First-principles data

crystal	symmetry	system	method	remark	result
reactant complex (RC) of Al(CH3)3(g) + Si(OH)(CH3)(OSiH3)2(g) → Al(OSi(CH3)(OSiH3)2)(CH3)2(g) + CH4(g)	-	singlet; second reactant: a molecular model of a silanol beside a methyl; surface modeled: a low-k organosilicate	ωB97M-V//ωB97X-D3(BJ)	not checked against measurements	enthalpy at 298 K relative to the separated reactants -78.0 kJ/mol
wurtzite AlN with Ca on 8.33% of the cation sites and Zr on 8.33% of the cation sites	-	(0001) film at -3% biaxial strain, one quasi-random Al40Ca4Zr4N48 cell	HSE06 on r2SCAN+rVV10 geometries	this method missed its lab check	calculated band gap (counting any defect levels) 3.42 eV
Ni3Sn-type LaAl3	P63/mmc	r2SCAN structure	r2SCAN + Boltzmann transport with a constant mean free path	not checked against measurements	transverse orbital magnetoresistance Δρ/ρ (averaged over three axes, with field times mean free path at 100 T nm) 3.3 %; transverse orbital magnetoresistance Δρ/ρ (averaged over three axes, with field times mean free path at 1000 T nm) 72 %; longitudinal orbital magnetoresistance Δρ/ρ (averaged over three axes, with field times mean free path at 100 T nm) 1.4 %; longitudinal orbital magnetoresistance Δρ/ρ (averaged over three axes, with field times mean free path at 1000 T nm) 28 %
a-SiO2/a-InGaZnO4 stack	-	O atom (bonded to 1 Ga at 1.97 Å, 2 Zn at 1.98 to 1.99 Å and 1 In at 2.07 Å; 1.0 Å into the amorphous InGaZnO4 from the interface) in a stack	HSE06 ΔSCF	atoms' shifts narrowly missed their lab check; one small model of the interface	core-level O 1s binding-energy shift (relative to the mean line inside the amorphous InGaZnO4) 0.03 eV